Calculated properties

At the r2SCAN-L level, NbPdRh2 [P4/mmm, tetragonal] shows a density of states within about 0.2 eV of the Fermi level of 0.797 states/eV per atom and a mean Fermi velocity of 3.264 10⁵ m/s.
At the r2SCAN meta-GGA level, CdNi2Si2 [I4/mmm, tetragonal] shows a density of 6.608 g/cm³, a mean distance to the nearest neighbour of 2.430 Å, a lattice constant a of 3.937 Å, a lattice constant c of 9.274 Å and a mean distance from the Cd site to its 16 nearest neighbours of 3.029 Å.
At the HSE12s level, In2Ti3Zn [P4/mmm, tetragonal] shows a density of states within about 0.4 eV of the Fermi level of 0.654 states/eV per atom.
At the GGA-PBEsol level, LaNbAl4 [F-43m] shows a volume of 18.8 Å³ per atom.
At the HISS+SOC level, ordered InAl0.5Ga0.5BN3 [P1, triclinic] (under 4.5 GPa pressure) shows a theoretical smallest direct gap of 4.083 eV.
According to SCAN, CNTi2 [P-3m1, trigonal] has a density of states within about 0.4 eV of the Fermi level of 0.269 states/eV per atom.
At the r2SCAN meta-GGA level, Ge2SnZr3 [P3m1, trigonal] shows a volume of 23.6 Å³ per atom.
According to PET-OMAD-S (machine-learned potential), Ga3Al2P3N2 [R3m] has a formation energy of -0.38 eV per atom.
According to r2SCAN meta-GGA, ordered In0.25Ga0.75P0.5Sb0.5 [P3m1, trigonal] (same cell size and shape as InAl3P2Sb2) (remark: without LO-TO splitting) has a highest zone-center phonon of 345 cm⁻¹.
According to SCAN+rVV10, Sn7Sb [I-42m] (on the lattice of Sn7Ge) has a theoretical band gap of 0.00 eV.
According to PBEsol+DMFT, GeMoO2 [C2/m, monoclinic] ((010)-plane biaxial strain: -3%) has a largest lasting moment of a d shell in the paramagnet of 0.111 μB, a largest instantaneous moment of a d shell of 1.624 μB and a mass enhancement of the quasiparticles of 1.128.
At the r2SCAN+rVV10+SOC level, AgBr2Cs [R-3m, rhombohedral] (remark: doubtful) shows a hole mass (harmonic mean over directions) of 1.024 m_e.
At the SevenNet-0 (machine-learned potential) level, C3GeSi3Sn [Cm, monoclinic] ((010)-plane biaxial strain: +0.5%) shows an energy relative to the unstrained cell of 0.479 meV/atom and a mean in-plane stress, positive in tension of 1.130 GPa.
At the revPBE0 level, ordered Cd0.25Zn0.75S0.75Te0.25 [Cm, monoclinic] (-1.5% [100] uniaxial strain) shows a theoretical band gap of 1.98 eV.
According to WC, MgNZr3 [Pm-3m, cubic] has a volume of 18.2 Å³ per atom.
At the r2SCAN meta-GGA level, Na2PbS3SeTh [Pm, monoclinic] shows a formation energy of -1.57 eV per atom.